RPBE//rev-vdW-DF2 run on atomic carbon adsorbed as a layer on Ru(10-11), 0.93 nm² surface supercell finished: mean formation energy per adsorbate at 1.1 per nm², against CH4(g) and H2(g) = 0.89 eV, mean formation energy per adsorbate at 4.3 per nm², against CH4(g) and H2(g) = 1.13 eV, mean formation energy per adsorbate at 5.4 per nm², against CH4(g) and H2(g) = 1.31 eV, mean formation energy per adsorbate at 7.6 per nm², against CH4(g) and H2(g) = 1.60 eV
PBE0-D3(BJ)//ωB97X-D3(BJ) run on gas-phase ion-pair formation e⁻ + ZnMeCl → ZnMe⁺ + Cl⁻ + e⁻ (remark: not checked against measurements) finished: thermodynamic threshold (T = 0 K) = 8.40 eV
RPBE//rev-vdW-DF2 run on atomic carbon adsorbed as a layer on Si-terminated NiSi2(111), 1.15 nm² surface supercell (remark: not checked against measurements; the surface itself rearranges) finished: mean formation energy per adsorbate at 8.7 per nm², against CH4(g) and H2(g) = 2.74 eV, mean formation energy per adsorbate at 9.5 per nm², against CH4(g) and H2(g) = 2.76 eV, mean formation energy per adsorbate at 10.4 per nm², against CH4(g) and H2(g) = 2.83 eV
r2SCAN run on monoclinic HfO2 (P2_1/c), C substitutional on O neighboring a Mg substitutional on Hf, charge +2, at a 3-fold site of O, C1 symmetry, local vibrational mode: the 3rd highest of 3 (remark: its lab check passed, but had no case like this; may lie within the host's longitudinal optical band) finished: harm. freq. = 837 1/cm, harmonic frequency with ¹³C substituted for ¹²C at the defect C atom = 830 1/cm